Calculated properties

Ti4Si3Ge (Fmmm), neutral Ge vacancy, 32-atom cell, from the pure elements
functional: PBE
E$_{form}$: 1.8 eV

Ga2AlN3 (Imm2), neutral Al vacancy, 30-atom cell, from the pure elements
functional: PET-OMat-S (machine-learned potential)
E$_{form}$: 9.2 eV

ordered ZrGe$_{0.5}$Si$_{0.5}$O$_{4}$ (I$\bar{4}$), neutral silicon antisite on the zirconium site (site 2 of 2), vs. pure elements, 24 atoms/cell
functional: SevenNet-l3i5 (machine-learned potential)
E$_{form}$: 5.2 eV

ordered SnS$_{1.25}$Se$_{0.75}$ (R3m), neutral sulfur antisite on the tin site (next to 3 S and 3 Se), vs. pure elements, 24 atoms/cell
functional: PBEsol
E$_{form}$: 2.4 eV

tin carbide (P6$_{3}$mc), neutral tin vacancy (site 1 of 2), supercell of 32 atoms, under carbon-rich conditions
functional: r2SCAN
E$_{form}$: 7.4 eV

Pd2Si (I4/mmm), neutral Si-on-Pd antisite, under +1.5% of biaxial strain in the (001) plane, 24-atom cell, Si-rich
functional: rev-vdW-DF2
remark: doubtful: it includes the strain energy of another functional's geometry
E$_{form}$: 1.2 eV

δ-AuSn (P6$_{3}$/mmc), neutral gold vacancy, supercell of 32 atoms, under gold-rich conditions
functional: PET-OMAD-S (machine-learned potential)
E$_{form}$: 0.7 eV

Nb1 O8 V3 (Cmmm), neutral oxygen vacancy (site 2 of 3), vs. pure elements, 24 atoms/cell
functional: r2SCAN+rVV10
remark: doubtful: it includes the strain energy of another functional's geometry
E$_{form}$: 4.6 eV

Hf4 Ni4 Pb1 Si3 (P$\bar{4}$3m), neutral lead antisite on the nickel site, vs. pure elements, 24 atoms/cell
functional: PBEsol
remark: doubtful
E$_{form}$: 6.0 eV

Al1 Ga3 In2 N6 (P3m1), neutral aluminum antisite on the indium site (site 2 of 2), vs. pure elements, 36 atoms/cell
functional: PBE+D3
remark: doubtful: it includes the strain energy of another functional's geometry
E$_{form}$: -4.0 eV

β-Si3N4 (P63/m), neutral N vacancy (site 2 of 2), 28-atom cell, Si-rich
functional: MACE-MPA-0 (machine-learned potential)
E$_{form}$: 2.7 eV

ordered Si$_{0.5}$Ge$_{0.5}$ (R3m), neutral germanium antisite on the silicon site (next to 1 Ge and 3 Si), in-plane biaxial strain of +0.5%, (0001) orientation (pseudocubic {111}), 32-atom simulation cell, Si-rich growth conditions
functional: rev-vdW-DF2
remark: doubtful: it includes the strain energy of another functional's geometry
E$_{form}$: 0.0 eV